First-principles data

We ran ωB97X-D3(BJ) on gas-phase ligand exchange between Nb(CH3)2Cl3 and Al(CH3)3 to form Nb(CH3)3Cl2 and Al(CH3)2Cl and found that its r(Nb–C) for the bond formed in the first product is 2.13 Å, its MBO(Nb–C) for the new bond in the first product is 1.13, its charge on Nb in the first product from Hirshfeld population analysis is 0.79 e, its distance between the newly bonded Al and Cl atoms in the second product is 2.11 Å, its Mayer bond order of the second product's new aluminum–chlorine bond is 1.14 and its Hirshfeld atomic charge of Al in the second reaction product is 0.58 e.
When Ba+Ta co-substituted Hf0.5Zr0.5O2 with the tetragonal P42/nmc structure (cation-site fractions: 3.12% Ba, 6.25% Ta) (stress-free, one quasi-random Zr15Hf14Ta2BaO64 cell) is calculated with GGA-PBEsol (remark: the same calculation in r2SCAN+rVV10 missed its lab check; the tetragonal cell is distorted, and is tetragonal only on average), the total energy relative to the ferroelectric orthorhombic phase (Pca21) is 33.1 meV per formula unit.
When the (V_O + Nb_Zr) complex in monoclinic ZrO2 (charge -1, spin 1, on the O site with 4 Zr at a mean 2.21 Å, about C1 symmetry, nucleus: Zr with 6 O at 2.08 to 2.20 Å, 3.31 Å from the atom with the most spin) is calculated with HSE06 (remark: not checked against measurements), the ⁹¹Zr nuclear quadrupole coupling constant (NQCC) is -37.9 MHz and the asymmetry parameter of the electric-field-gradient (EFG) tensor is 0.69.
We ran r²SCAN molecular dynamics on one impact of a neutral 50 eV Ar atom on β-Si3N4(0001) with 6.0 F and 6.0 NH per nm² (incident along the normal, aimed at a point 0.1 Å from the highest Si atom, on a line that passes 0.93 Å from F 1.1 Å above the top and 0.10 Å from Si 0.1 Å below the top, slab at 0 K) (remark: not checked against measurements; one trajectory, not a mean) and found that its number of slab bonds broken and not re-formed between the remaining atoms after relaxation is 2 and its post-relaxation number of new bonds between the remaining slab atoms is 1.
We ran r²SCAN on HSE06 geometries on As on Si's site next to Mg on Si's site in 4H-SiC (P63mc) (4H polytype, charge 0, spin 1/2, on the quasi-cubic site of Si and the quasi-cubic site of Si, about C1 symmetry, nucleus: Mg with 4 C at 2.06 to 2.17 Å, part of the defect, 2.17 Å from the atom with the most spin) (remark: the isotropic part lacks core polarization) and found that its ²⁵Mg isotropic hyperfine coupling constant is 2.92 MHz and its ²⁵Mg axial hyperfine parameter b (A∥ = a + 2b) is -3.30 MHz.
When the surface reaction (CH3)3CNH2_ads → CH3C(CH2)(CH3)NH2_ads + H_ads on Mo(110) with 2.9 × 10¹⁴ cm⁻² of preadsorbed (CH3)3CN (1.75 nm² cell) is calculated with harmonic transition-state theory on rev-vdW-DF2 (remark: this method missed its lab check on clean surfaces' barriers; may be too fast, as any rise to the separated fragments isn't counted), the log10(k_1/s⁻¹), forward step, T = 200 °C is 5.6, the log10(k_1/s⁻¹), forward step, T = 300 °C is 6.8, the log10(k_1/s⁻¹), forward step, T = 400 °C is 7.6 and the log10(reaction probability per collision from the gas) at 300 °C, site blocking by the layer ignored is -8.1.
When Zn(C2H5)F* dissociation into ZnF* and C2H5* on Pt(111) is calculated with optB88-vdW//rev-vdW-DF2 (remark: this method puts whole depositions too far uphill), the reaction energy with each species adsorbed separately is -1.14 eV.
When an extra Ni atom in amorphous silicon oxycarbide with 9% C and no H (Fermi level at mid-gap) is calculated with r²SCAN (remark: not checked against measurements; the glass is a bond-switching model), the lowest-energy charge state is 0.00 e.
We ran detailed balance with unit sticking on optB88-vdW//rev-vdW-DF2 on Al(CH3CH(CH2)CH3)2(Me-amd) adsorbed on Al-terminated Ni2Al3(10-11) (Me-amd: N,N'-dimethylacetamidinate) (remark: the same calculation in rev-vdW-DF2 missed its lab check on binding energies) and found that its log10 of the desorption rate constant in s⁻¹ at 200 °C is -4.7, its log10 of the desorption rate constant in s⁻¹ at 300 °C is -0.1 and its log10 of the desorption rate constant in s⁻¹ at 400 °C is 3.2.
When a surface O atom (bonded to H and Ga, and to Hf of the adsorbate; 0.1 Å below the adsorbate-free surface's top heavy atom; one of 2 alike) beside reacted Hf(NMe2)4 (turned into C8H26HfN4 (with H2 from the slab, on O)) on OH-terminated β-Ga2O3(010) with 5.8 terminal and 5.8 bridging hydroxyls per nm² (coverage 0.73 per nm²) is calculated with HSE06 ΔSCF on r²SCAN+rVV10 geometries (remark: its lab check passed, but had no case like this; other products may be lower), the binding energy E_b of the oxygen 1s level with respect to the vacuum level of the surface without adsorbates (calibrated to one measured line) is 537.03 eV and the E_B(O 1s) − E_B(substrate O 1s) is 1.28 eV.
We ran optB88-vdW//rev-vdW-DF2 on HF on F/Rh(111) at an F precoverage of 11.9 atoms/nm² (1.01 nm² cell) (remark: the same calculation in rev-vdW-DF2 missed its lab check on clean surfaces; an adsorbed state may be short-lived) and found that its binding energy to the surface (negative if bound) is -0.66 eV.
When a Hf atom (bonded to 3 N and 5 C, and to O of the surface) of intact adsorbed HfCp(NMe2)3 on clean In2O3(111) (bixbyite, space group Ia-3) (coverage 0.56 per nm²) is calculated with PBEsol ΔSCF on r²SCAN+rVV10 geometries (remark: not checked against measurements; at best metastable, as a reacted form is lower; less sure for a transition metal in a compound), the hafnium 4f7/2 binding energy minus that of hafnium bonded to 3 nitrogen and 5 carbon atoms in gaseous HfCp(NMe2)3 is 1.10 eV.
When gaseous BHEt2 (name: diethylborane) is calculated with G0W0@ωB97X-D3(BJ)//ωB97X-D3(BJ), the binding energy of the occupied level numbered 1 from the HOMO, degenerate sets counted once is 10.9 eV, the binding energy of the occupied level numbered 2 from the HOMO, degenerate sets counted once is 11.2 eV, the binding energy of the occupied level numbered 3 from the HOMO, degenerate sets counted once is 12.6 eV, the binding energy of the occupied level numbered 4 from the HOMO, degenerate sets counted once is 13.0 eV, the binding energy of the occupied level numbered 5 from the HOMO, degenerate sets counted once is 14.1 eV and the binding energy of the occupied level numbered 6 from the HOMO, degenerate sets counted once is 15.0 eV.
We ran ωB97X-D3(BJ) on the gas-phase insertion reaction of SiHCl with Si(CH3)4 giving CH3SiHClSi(CH3)2CH3 and found that its reacting Si-C bond length in reactant 1 is 1.88 Å, its Mayer bond order (MBO) of the reactive Si–C bond in the first reactant is 1.12 and its Hirshfeld partial charge on the Si atom of the first reactant is 0.39 e.
We ran LAK on r²SCAN geometries on an O atom (bonded to 2 In and 1 Zn; 3.37 Å from the defect) at interstitial H (charge -1; as a hydroxyl; nearest metals In at 2.4 Å, In at 2.5 Å, Zn at 2.6 Å, In at 2.7 Å and In at 2.8 Å) in amorphous oxide of In and Zn in the atomic ratio 2:1 (remark: such values missed their lab check; a learned potential made the glass; it may ionize in a larger cell; metals trap two of the electrons, and in HSE06 such forms are almost never as stable as charge +1; includes a lasting rearrangement of the glass) and found that its ¹⁷O quadrupole coupling constant (C_Q) is 3.15 MHz.
We ran harmonic transition-state theory on optB88-vdW//rev-vdW-DF2 on decomposition of adsorbed RuCl2(CO)3 to adsorbed RuCl2(CO)2 and adsorbed CO on Ru(0001) with 11.8 preadsorbed Si atoms per nm² (1.02 nm² cell) (remark: the same calculation in rev-vdW-DF2 missed its lab check on clean surfaces' barriers; the layer has a lower arrangement that the search missed; the barrier may be too high, as the path starts above the reactants' lowest state; the surface itself rearranges; the layer rearranges into a lower form than its reference; may be too fast, as any rise to the separated fragments isn't counted) and found that its common logarithm of the reaction probability per molecule striking the surface from the gas at 300 °C is 0.0.
We ran r²SCAN on Os on Si's site in Mo3Si (Pm-3n) (remark: not checked against measurements) and found that its solution energy of Os relative to bulk Os and bulk Si is 1.87 eV.
When a B atom (bonded to 3 F, and to N of the surface) of intact adsorbed BF3 on clean (10-10) surface of GaN (coverage 1.01 per nm²) is calculated with r²SCAN ΔSCF on r²SCAN+rVV10 geometries (remark: its lab check passed, but had no case like this; partly dissociated, with a bond stretched by over 18%), the binding energy E_b of the boron 1s level with respect to the vacuum level of the surface without adsorbates (calibrated to one measured line) is 198.29 eV.
When the TiI3–I bond-breaking step TiI4* → TiI3* + I* on Al-terminated Al3Ti(110) with 3.6 CH3CH(CH2)CH3 nm⁻² preadsorbed (1.4 nm² cell) is calculated with harmonic transition-state theory on rev-vdW-DF2 (remark: this method missed its lab check on clean surfaces' barriers; any barrier to entering the layer is left out; may be too fast, as any rise to the separated fragments isn't counted), the log10(reaction probability per collision from the gas) at 300 °C, site blocking by the layer ignored is -6.6.
When a Zn atom (bonded to 5 O; to 4 O without the defect; 2.56 Å from the defect) at an O vacancy holding two H (charge +2; as one H on metal and a hydroxyl; the missing O was bonded to 4 Zn; nearest metals Zn at 1.9 Å, Zn at 2.0 Å, Zn at 2.4 Å, Zn at 2.7 Å and Zn at 3.5 Å) in amorphous oxide of Ga and Zn in the atomic ratio 1:5 is calculated with LAK on r²SCAN geometries (remark: such values missed their lab check; a learned potential made the glass), the electric quadrupole interaction constant C_Q(⁶⁷Zn) is -24.1 MHz.
We ran transition-state theory on r²SCAN+rVV10 on the reaction B-C + CH3OH → B-OCH3 + H-C of one molecule with one B-C bond in SiBCN (amorphous, 8 at% H, model formula Si28B24N54C8H10) (at one 1.6 Å bond picked as typical, with the attacked B bonded to 2 N and 1 C, and the leaving C to 2 B and 2 Si at angles of 92°, 118° and 121° to the bond) (remark: not checked against measurements; the glass is a bond-switching model; other bonds change too; this glass's gap and easiest reactions may be those of defects; may be several orders of magnitude too high; no tunnelling or back reaction) and found that its log₁₀ of the pseudo-first-order rate constant per bond in s⁻¹, in equilibrium with gas at 1 bar and 25 °C is -44.4.
When gaseous TMDSO (name: 1,1,3,3-tetramethyldisiloxane) is calculated with binary-encounter-Bethe (BEB) theory on G0W0 levels//ωB97X-D3(BJ) (remark: this method missed its lab check), the peak electron-impact total ionization cross section (TICS) is 21.4 Å².
We ran DD-r²SCAN on C on O's site in rutile SnO2 (P42/mnm) (net spin 0 μB at charge 0 and 1 μB at charge -1) (remark: one charge is never the lowest (negative U); a lower electronic state was found) and found that its trap level E_t − E_v (0/1−) is 2.58 eV and its trap depth E_c − E_t (0/1−) is 1.41 eV.
When the (Te_Si + Pt_Si) complex in Si (charge +2, atom: Si with 3 Si at 2.33 to 2.35 Å and 1 Te at 2.59 Å, 2.6 Å from the defect) is calculated with HSE06 ΔSCF on r²SCAN geometries (remark: such values missed their lab check; one k-point can split like atoms by about 0.3 eV; the frozen core may make Si's shifts 10 to 20% too large), the Si 2p BE shift vs. pristine crystal is 1.18 eV.